PBEsol run on Ca2Mg3Zn in P63/mmc, (10-10) surface, 10.6 Å film finished: WF = 3.19 eV
OFR2 run on Cs4RbKAs2 in P-6m2, hexagonal finished: calculated bandgap = 0.15 eV
LDA run on Sc4SiTe3 in P2/c, monoclinic, selenium on the tellurium site (site 1 of 3), on 1 of 12 sublattice sites finished: N(E) within ~0.4 eV of EF = 0.475 states/eV per atom
r2SCAN run on UCoGe (010) in Pnma, orthorhombic, 6.5 Å thick (remark: doubtful) finished: WF = 3.75 eV
r2SCAN run on LaRuPdSi2 in I-4m2, tetragonal, yttrium on the lanthanum site, on 1 of 9 sublattice sites finished: lattice parameter a = 4.137 angstrom, unit-cell parameter c = 10.34 angstrom, mean distance between the dopant and its 16 nearest neighbours = 3.233 angstrom, per-atom volume change ΔV/V0 = -0.906 %
r2SCAN run on Ta2Nb4C3 in Cm, monoclinic, neutral vacancy on the tantalum sublattice (site 2 of 2), 27-atom host supercell finished: N(E) within ~0.4 eV of EF = 0.454 states/eV per atom
HISS run on K2VBr6 (110) in C2/m, monoclinic, 11.7 Å thick (remark: doubtful: this k-mesh is coarse for a metal) finished: ionization potential = 7.55 eV
r2SCAN run on GaAlBN3 in Cc, monoclinic finished: calculated maximum gap around the Fermi energy = 4.397 eV, calculated energy separation between the highest filled and lowest empty states = 4.397 eV
HSE06 run on In3P2Sb in Cm, monoclinic finished: calculated maximum gap around the Fermi energy = 0.261 eV, calculated energy separation between the highest filled and lowest empty states = 0.261 eV
PBEsol+SOC run on Ta6Mo5Co (001) in Immm, orthorhombic, 6.7 Å thick finished: magnetic moment per atom = 0.09 μB/atom
OFR2 run on Ti3Ta2NbRu6 in P-3m1, trigonal finished: N(E) within ~0.4 eV of EF = 1.101 states/eV per atom
Stillinger-Weber (force field) run on Cd4HgS4Se in Cm (remark: without LO-TO splitting) finished: maximum zone-center phonon frequency (no LO-TO splitting) = 373 1/cm
LDA run on AuCu4 (010) in Immm, orthorhombic, 3.5 Å thick finished: surface energy per unit area = 2.23 J/m2; vs experiment: Cu0.8Au0.2 (alloy): mean surface energy = 1.16 J/m² (1123 K)
MACE-MPA-0+D3(BJ) (machine-learned potential) run on Ga5P2As2Sb in C2, monoclinic finished: average volume per atom = 22.7 Å³/atom
r2SCAN+SOC run on Mg3La4 in Cmmm, orthorhombic, cadmium on the magnesium site, on 1 of 12 sublattice sites (remark: doubtful: it includes the strain energy of another functional's geometry) finished: substitutional energy = -0.57 eV
HSE06 run on Ca7CuPt2O12 in C2, monoclinic, bismuth on the platinum site, on 1 of 4 sublattice sites (remark: doubtful: the cell isn't fully relaxed) finished: calculated maximum gap around the Fermi energy = 2.612 eV, calculated energy separation between the highest filled and lowest empty states = 2.612 eV, total spin magnetic moment of the cell = 1 Bohr magnetons, largest local spin magnetic moment μ_spin = 0.707 Bohr magnetons
PBEsol run on CaTi2WO8 (010) in C2/m, monoclinic, 9.6 Å thick finished: ionization potential = 7.05 eV
optPBE-vdW run on CsY2TlSe4 (11-20) in P-6m2, hexagonal, 6.2 Å thick finished: ionization potential = 4.26 eV
HSE06 run on Ag2AsSe3 (010) in Imm2, orthorhombic, 12.0 Å thick (remark: doubtful) finished: WF = 5.56 eV
PBEsol run on BaPdSn in P213, cubic finished: bulk modulus K = 51 GPa
r2SCAN+rVV10 run on In7GaSe5S3 in Pm, monoclinic, two-dimensional crystal, N = 2 layers finished: electron band mass = 0.19 m_0
PBEsol run on V6MoSi in Pm-3, cubic finished: average volume per atom = 13.2 Å³/atom
PBEsol run on NbMoO4 in I-4m2, (100) surface, 4.0 Å film finished: WF = 4.12 eV
LDA run on orthorhombic Ba2SiO4 in Pnma, orthorhombic, gallium on the silicon site, on 1 of 4 sublattice sites finished: total spin magnetic moment of the cell = 0.983 Bohr magnetons, largest local spin magnetic moment μ_spin = 0.174 Bohr magnetons